single-layer GaTe with a GaSe-type structure stacked on polar single-layer α-In2Se3, 1×1 on 1×1 cells, the polar layer strained to fit, the polar layer's dipole towards GaSe-type GaTe, which lies on its fourfold side
functional: r²SCAN+rVV10
remark: not checked against measurements
conduction band offset (GaSe-type GaTe's edge minus the polar layer's): 0.281 eV
conduction band edge of GaSe-type GaTe relative to the vacuum below the polar layer: -5.215 eV

stack of pseudomorphic Ge on Si(001), IF2
functional: r2SCAN
remark: not checked against measurements
conduction band offset (CBM of Si less that of Ge): -0.32 eV

single SnSe2 sheet placed on a single polar sheet of CuInP2Se6, √3×√3-on-1×1 heterostructure, rotation angle θ = 30°, misfit strain in the polar layer, which is polarized away from the SnSe2 on its Cu-free side
functional: r²SCAN+rVV10
remark: not checked against measurements
energy of the SnSe2 conduction band minimum minus that of the polar layer: -0.068 eV
SnSe2 conduction band edge position versus the vacuum level outside the polar layer's bottom surface: -4.755 eV

pseudomorphic Al0.5Ga0.5N on GaN(0001), IF1, GaN(0001) Ga-face/Al0.5Ga0.5N
functional: r2SCAN
remark: the alloy is an ordered stand-in; not checked against measurements
conduction band offset (CBM of Al0.5Ga0.5N less that of GaN): 0.64 eV

2D heterojunction of monolayer MoS2 and polar α-In2Se3-structured monolayer Al2Se3, 30°-twisted 2×2-on-√3×√3 heterostructure, misfit strain in the polar layer, its tetrahedral side in contact, its dipole directed toward MoS2
functional: rev-vdW-DF2
remark: not checked against measurements
energy of the MoS2 conduction band minimum minus that of the polar layer: -1.403 eV
MoS2 conduction band edge position versus the vacuum level outside the polar layer's bottom surface: -6.066 eV

a stack of pseudomorphic Al0.25Ga0.75N on GaN(0001), interface 2, the N face, (000-1), of GaN against Al0.25Ga0.75N
functional: TASK
remark: the alloy is an ordered stand-in; not checked against measurements
conduction band offset (CBM of Al0.25Ga0.75N less that of GaN): 0.35 eV

monolayer PtS2 on a polar monolayer of α-In2Se3-type Ga2S3, 1×1 on 1×1 cells, the polar layer strained to fit, the polar layer's dipole towards PtS2, which lies on its fourfold side
functional: r²SCAN+rVV10
remark: not checked against measurements
energy of the PtS2 conduction band minimum minus that of the polar layer: -1.127 eV
PtS2 conduction band edge position versus the vacuum level outside the polar layer's bottom surface: -6.061 eV

a stack of pseudomorphic Al0.25Ga0.75As on GaAs(001), interface 2
functional: HSE06
remark: the alloy is an ordered stand-in; not checked against measurements
conduction band offset (CBM of Al0.25Ga0.75As less that of GaAs): 0.19 eV

a stack of pseudomorphic AlAs on GaAs(001), interface 1
functional: TASK
remark: not checked against measurements
conduction band offset (CBM of AlAs less that of GaAs): 0.19 eV

monolayer SnS2 on a polar monolayer of α-In2Se3-type Ga2Se3, 1×1 on 1×1 cells, the polar layer strained to fit, the polar layer's dipole towards SnS2, which lies on its fourfold side
functional: rev-vdW-DF2
remark: not checked against measurements; rough, as the gap is nearly or fully closed
energy of the SnS2 conduction band minimum minus that of the polar layer: -0.974 eV
SnS2 conduction band edge position versus the vacuum level outside the polar layer's bottom surface: -5.900 eV

a stack of pseudomorphic GaP on Si(001), interface 2
functional: TASK
remark: not checked against measurements
conduction band offset (CBM of GaP less that of Si): 0.48 eV

stack of pseudomorphic Si0.5Ge0.5 on Si(001), IF2
functional: TASK
remark: not checked against measurements
conduction band offset (CBM of Si less that of Si0.5Ge0.5): -0.20 eV

two-layer heterojunction with MoS2 above and polar α-In2Se3 below, √7×√7 on 2×2 cells, rotated by 19°, the polar layer strained to fit, the polar layer's dipole towards MoS2, which lies on its fourfold side
functional: optB86b-vdW
remark: not checked against measurements
energy of the MoS2 conduction band minimum minus that of the polar layer: 0.370 eV
MoS2 conduction band edge position versus the vacuum level outside the polar layer's bottom surface: -5.422 eV

monolayer PtS2 on a polar monolayer of CuInP2S6, √3×√3 on 1×1 cells, rotated by 30°, the polar layer strained to fit, the polar layer's dipole towards PtS2, which lies on its side with the Cu
functional: rev-vdW-DF2 with spin-orbit coupling
remark: not checked against measurements
energy of the PtS2 conduction band minimum minus that of the polar layer: -0.609 eV
PtS2 conduction band edge position versus the vacuum level outside the polar layer's bottom surface: -5.276 eV

two-layer heterojunction with PtS2 above and polar α-In2Se3 below, 30°-twisted 2×2-on-√3×√3 heterostructure, misfit strain in the polar layer, its tetrahedral side in contact, its dipole directed toward PtS2
functional: optB86b-vdW
remark: not checked against measurements
energy of the PtS2 conduction band minimum minus that of the polar layer: -0.136 eV
PtS2 conduction band edge position versus the vacuum level outside the polar layer's bottom surface: -5.778 eV